We ran PET-OMat-S (machine-learned potential) on ErCu4Zn (F-43m) and found that its shear modulus (Hill average) is 45.46 GPa, its Young's modulus (Hill average) is 118.7 GPa, its elastic constant C11 is 153.8 GPa, its elastic constant C12 is 75.49 GPa, its elastic constant C44 is 50.21 GPa and its Poisson's ratio (Hill average) is 0.305. When CaCd2Al2Se6 (P1) is calculated with PET-OMAD-S (machine-learned potential), the shear modulus (Hill average) is 11.59 GPa, the Young's modulus (Hill average) is 30.96 GPa, the Poisson's ratio (Hill average) is 0.336, the longitudinal speed of sound in a polycrystal is 3.312 km/s, the transverse speed of sound in a polycrystal is 1.647 km/s and the elastic Debye temperature is 181.2 K. We ran SevenNet-0+D3(BJ) (machine-learned potential) on Zn4S2SeTe (Amm2) and found that its shear modulus (Hill average) is 18.07 GPa, its Young's modulus (Hill average) is 49.56 GPa, its Poisson's ratio (Hill average) is 0.371, its longitudinal speed of sound in a polycrystal is 4.225 km/s, its transverse speed of sound in a polycrystal is 1.914 km/s and its elastic Debye temperature is 227.9 K. When Ta5Mo3 (Pmm2) is calculated with EAM (force field), the shear modulus (Hill average) is 81.94 GPa, the Young's modulus (Hill average) is 218.2 GPa, the Poisson's ratio (Hill average) is 0.332, the longitudinal speed of sound in a polycrystal is 4.720 km/s, the transverse speed of sound in a polycrystal is 2.370 km/s and the elastic Debye temperature is 308.0 K. We ran PET-MAD-S 1.6 (machine-learned potential) on RbClF$_{6}$ (R$\bar{3}$m) and found that its shear modulus (Hill average) is 7.02 GPa, its Young's modulus (Hill average) is 18.85 GPa, its elastic constant C11 is 38.72 GPa, its elastic constant C12 is 14.67 GPa, its elastic constant C13 is 6.66 GPa and its elastic constant C33 is 45.39 GPa. We ran PET-MAD-S 1.6 (machine-learned potential) on Ga$_{3}$Al$_{3}$P$_{2}$Sb$_{4}$ (P3m1) and found that its shear modulus (Hill average) is 31.69 GPa, its Young's modulus (Hill average) is 79.94 GPa, its elastic constant C11 is 97.70 GPa, its elastic constant C12 is 35.96 GPa, its elastic constant C13 is 27.38 GPa and its elastic constant C33 is 127.2 GPa. When the Ta-Pd-Zn compound TaPd$_{6}$Zn (P4/mmm) is calculated with MACE-MPA-0 (machine-learned potential), the shear modulus (Hill average) is 75.84 GPa, the Young's modulus (Hill average) is 199.0 GPa, the elastic constant C11 is 253.2 GPa, the elastic constant C12 is 146.2 GPa, the elastic constant C13 is 138.0 GPa and the elastic constant C33 is 238.3 GPa. We ran PET-OMat-S (machine-learned potential) on NaLiMgTe2 (P3m1) and found that its shear modulus (Hill average) is 10.88 GPa, its Young's modulus (Hill average) is 28.12 GPa, its elastic constant C11 is 46.88 GPa, its elastic constant C12 is 19.81 GPa, its elastic constant C13 is 11.59 GPa and its elastic constant C33 is 30.87 GPa. When Rb2HCl (P4/mmm) is calculated with PBEsol, the shear modulus (Hill average) is 8.49 GPa, the Young's modulus (Hill average) is 21.42 GPa, the highest zone-centre vibration of the computed cell is 415.0 cm⁻¹, the energy of mixing from RbCl and RbH in the Fm-3m structure is 26.61 meV/atom, the Poisson's ratio (Hill average) is 0.262 and the longitudinal speed of sound in a polycrystal is 3.134 km/s. When CdAsP (P3m1) is calculated with r2SCAN, the shear modulus (Hill average) is 19.87 GPa, the Young's modulus (Hill average) is 53.17 GPa, the Poisson's ratio (Hill average) is 0.338, the longitudinal speed of sound in a polycrystal is 3.703 km/s, the transverse speed of sound in a polycrystal is 1.831 km/s and the elastic Debye temperature is 224.0 K. When CaGa$_{2}$Sb$_{2}$O$_{7}$ (R32) is calculated with MACE-MPA-0 (machine-learned potential), the shear modulus (Hill average) is 17.19 GPa, the Young's modulus (Hill average) is 46.69 GPa, the elastic constant C11 is 100.8 GPa, the elastic constant C12 is 74.26 GPa, the elastic constant C13 is 18.03 GPa and the elastic constant C33 is 87.56 GPa. We ran MACE-MPA-0 (machine-learned potential) on the magnesium cadmium oxide Mg$_{3}$CdO$_{4}$ (Cmmm) and found that its shear modulus (Hill average) is 81.89 GPa, its Young's modulus (Hill average) is 205.4 GPa, its Poisson's ratio (Hill average) is 0.254, its longitudinal speed of sound in a polycrystal is 7.169 km/s, its transverse speed of sound in a polycrystal is 4.114 km/s and its elastic Debye temperature is 617.5 K. We ran LDA on the rubidium magnesium silver telluride RbMgAgTe$_{2}$ (I$\bar{4}$m2) and found that its shear modulus (Hill average) is 12.48 GPa, its Young's modulus (Hill average) is 32.60 GPa, its elastic constant C11 is 60.67 GPa, its elastic constant C12 is 11.75 GPa and its elastic constant C13 is 16.23 GPa. We ran PET-OMat-S (machine-learned potential) on the Sc-Ru-Sn compound Sc$_{2}$Ru$_{3}$Sn (P$\bar{3}$m1) and found that its shear modulus (Hill average) is 69.61 GPa, its Young's modulus (Hill average) is 181.4 GPa, its elastic constant C11 is 241.1 GPa, its elastic constant C12 is 102.7 GPa, its elastic constant C13 is 113.8 GPa and its elastic constant C33 is 242.0 GPa. When Ta4Cr3 (I4/mmm) is calculated with MACE-MPA-0 (machine-learned potential), the shear modulus (Hill average) is 88.39 GPa, the Young's modulus (Hill average) is 236.2 GPa, the elastic constant C11 is 430.1 GPa, the elastic constant C12 is 154.0 GPa, the elastic constant C13 is 149.5 GPa and the elastic constant C33 is 400.7 GPa. When K$_{3}$SH (Pm$\bar{3}$m) is calculated with PET-OMat-S (machine-learned potential), the shear modulus (Hill average) is 12.18 GPa, the Young's modulus (Hill average) is 29.12 GPa, the elastic constant C11 is 42.42 GPa, the elastic constant C12 is 2.73 GPa, the elastic constant C44 is 8.68 GPa and the Poisson's ratio (Hill average) is 0.196. When MnFe2ZnN (P4/mmm) is calculated with PET-OMat-S (machine-learned potential), the shear modulus (Hill average) is 59.61 GPa, the Young's modulus (Hill average) is 148.4 GPa, the elastic constant C11 is 214.7 GPa, the elastic constant C12 is 64.37 GPa, the elastic constant C13 is 42.06 GPa and the elastic constant C33 is 160.2 GPa. When Ta$_{2}$Nb$_{2}$As$_{5}$P$_{3}$ (P1) is calculated with SevenNet-0 (machine-learned potential), the shear modulus (Hill average) is 41.51 GPa, the Young's modulus (Hill average) is 113.0 GPa, the highest zone-centre vibration of the computed cell is 312.6 cm⁻¹, the energy of mixing from TaNbAs4 and TaNbP4 in the Cm structure is 23.54 meV/atom, the Poisson's ratio (Hill average) is 0.362 and the longitudinal speed of sound in a polycrystal is 4.918 km/s. When the radium strontium sulfide Ra$_{2}$SrS$_{3}$ (Immm) is calculated with PET-MAD-S 1.6 (machine-learned potential), the shear modulus (Hill average) is 26.21 GPa, the Young's modulus (Hill average) is 65.77 GPa, the Poisson's ratio (Hill average) is 0.255, the longitudinal speed of sound in a polycrystal is 3.861 km/s, the transverse speed of sound in a polycrystal is 2.215 km/s and the elastic Debye temperature is 228.5 K. When RbKAuAs (P21/m) is calculated with PBEsol, the shear modulus (Hill average) is 9.90 GPa, the Young's modulus (Hill average) is 25.75 GPa, the Poisson's ratio (Hill average) is 0.300, the longitudinal speed of sound in a polycrystal is 2.525 km/s and the transverse speed of sound in a polycrystal is 1.350 km/s. We ran PBEsol on AgAl$_{2}$AsTe$_{2}$ (I$\bar{4}$m2) and found that its shear modulus (Hill average) is 20.93 GPa, its Young's modulus (Hill average) is 55.90 GPa, its elastic constant C11 is 91.55 GPa, its elastic constant C12 is 30.08 GPa and its elastic constant C13 is 46.73 GPa. We ran rVV10 on TiSnS2Se2 (P-3m1) and found that its shear modulus (Hill average) is 17.66 GPa, its Young's modulus (Hill average) is 45.58 GPa, its elastic constant C11 is 106.9 GPa, its elastic constant C12 is 29.22 GPa, its elastic constant C13 is 15.19 GPa and its elastic constant C33 is 38.38 GPa. When the Ba-Zn-Al compound BaZnAl$_{3}$ (I4mm) is calculated with MACE-MPA-0 (machine-learned potential), the shear modulus (Hill average) is 33.49 GPa, the Young's modulus (Hill average) is 82.97 GPa, the elastic constant C11 is 95.06 GPa, the elastic constant C12 is 21.90 GPa, the elastic constant C13 is 40.99 GPa and the elastic constant C33 is 78.63 GPa. When the nickel indium antimonide Ni$_{2}$In$_{2}$Sb (P$\bar{3}$m1) is calculated with MACE-MPA-0 (machine-learned potential), the shear modulus (Hill average) is 30.61 GPa, the Young's modulus (Hill average) is 82.01 GPa, the elastic constant C11 is 119.6 GPa, the elastic constant C12 is 72.25 GPa, the elastic constant C13 is 57.84 GPa and the elastic constant C33 is 152.9 GPa.